Simulation summary

DFT (LDA) predicts that the (1 0 0) surface of tetragonal Fe₂BaS₄ (I4/m) (film thickness 10.9 Å) (remark: doubtful) has a density of states within about 0.2 eV of the Fermi level of 0.839 states/eV per atom. DFT-PBEsol gives the (11-20) surface of trigonal ZnHgCdSe₃ (P3m1) (film thickness 6.3 Å) an electron affinity of 4.29 eV. optB88-vdW gives a neutral Ir-on-In antisite (Ir_In) (12-fold site) in tetragonal In₅IrLa (P4/mmm) (supercell size: 28 atoms, reference: pure elements) a formation energy of 0.97 eV. DFT-PBE gives a (111) film of Ni3Fe (about 8 Å thick, with Pd for the outermost Ni) (remark: doubtful) a work function of 5.11 eV. DFT-PBE predicts that a neutral Pb-on-Ge antisite (Pb_Ge) in cubic PbGe (F-43m) (32-atom supercell, Pb-rich conditions) has a formation energy of 0.63 eV. DFT-PBEsol gives orthorhombic ordered Cd₀.₈Zn₀.₂Te (Imm2) (remark: doubtful: it includes the strain energy of another functional's geometry) a formation energy of -0.29 eV per atom. HSE06@PBE gives monoclinic ordered Sn₀.₅Ge₀.₅Se₀.₅Te₀.₅ (Pm) a calculated band gap of 0.59 eV. DFT-PBEsol predicts that an Au dopant on a Co site (Au_Co) (site 1 of 2) in orthorhombic Al₄AgNiCo₂ (Pmmm) (doped with 25% gold) has a lattice constant a of 3.076 Å, a lattice constant b of 5.832 Å, a lattice constant c of 5.850 Å, a mean distance from the doped site to its 8 nearest neighbours of 2.599 Å and a change in volume per atom of 4.756 %. DFT-PBE gives monoclinic Al₂Ga (C2/m) a shortest distance between two atoms of 2.850 Å. BLYP predicts that the (010) surface of TiPdSi2 (P21/m) (3.5 Å film) has a calculated band gap of 0.00 eV. PET-OMat-S (machine-learned potential) predicts that trigonal In₂NP (P3m1) has a volume of 21.0 Å³ per atom. DFT-PBE gives the (1 1 1) surface of fluorite-type CoSi₂ (film thickness 12.3 Å) a density of states within about 0.2 eV of the Fermi level of 0.522 states/eV per atom.